DFT results

Task: estimate the DFT-r2SCAN result for an ultrathin sheet of 2H-NbS<sub>2</sub> (layer count 4).
Answer: work function φ 6.24 eV

Q: What does DFT-PBE give for an ultrathin sheet of PdTa<sub>2</sub>S<sub>2</sub>Se<sub>4</sub> (remark: doubtful)?
A: The work function φ is 5.37 eV.

Q: What does DFT (LDA) give for the WGeSi (010) surface (space group Fmm2) (20.9 Å thin film)?
A: The work function φ is 4.65 eV.

Q: What does WC give for the (111) surface of RhAl3 (space group Pm-3m) (6.7 Å film)?
A: The work function φ is 4.45 eV.

Q: What does DFT-r2SCAN give for a (110) film of RuNiAl2 (about 10 Å thick, with Ti for the outermost Al)?
A: The work function φ is 4.81 eV.

Q: What does DFT (LDA) give for the RuNiAl<sub>6</sub> (11-20) surface (space group P-6m2) (4.2 Å thin film)?
A: The work function φ is 4.49 eV.

Task: estimate the DFT (LDA) result for the Mo<sub>4</sub>Ag (010) surface (space group Fmmm) (6.6 Å thin film).
Answer: work function φ 5.13 eV

Q: What does DFT-PBEsol give for the TiPd<sub>2</sub>Zn (110) surface (space group P4/mmm) (6.8 Å thin film)?
A: The work function φ is 4.54 eV.

Q: What does PBE+D3(BJ) give for As<sub>Te</sub> (next to 3 In and 3 Sb) in a sheet of InSbTe<sub>3</sub> (1 in every 12 substituted)?
A: The work function φ is 5.00 eV.

Task: estimate the HSE03 result for the PtPdTe<sub>4</sub> (001) surface (space group P2<sub>1</sub>/c) (9.9 Å thin film) (remark: doubtful: the step to a band edge, which was taken from another method's bands, may not hold here).
Answer: work function φ 4.67 eV

Task: estimate the DFT (LDA) result for the (110) surface of Li2PdGa (space group F-43m) (10.6 Å film).
Answer: work function φ 3.93 eV

Task: estimate the DFT-PBE result for the (100) surface of IrPdGe (space group P4/nmm) (5.8 Å film).
Answer: work function φ 4.86 eV

Q: What does revPBE give for the Ge<sub>3</sub>C (11-20) surface (space group P-6m2) (5.5 Å thin film)?
A: The work function φ is 4.39 eV.

Task: estimate the DFT-PBE result for the Sc<sub>4</sub>AlN<sub>5</sub> (100) surface (space group C2/m) (13.6 Å thin film).
Answer: work function φ 3.24 eV

Task: estimate the PBE+D3(BJ) result for the pyrite-type MgTe<sub>2</sub> (111) surface (space group Pa-3) (4.1 Å thin film).
Answer: work function φ 4.67 eV

Task: estimate the DFT-r2SCAN result for a thin film exposing the (110) face of IrV (around 8 angstroms thick, outermost iridium swapped out for platinum) (remark: doubtful).
Answer: work function φ 4.67 eV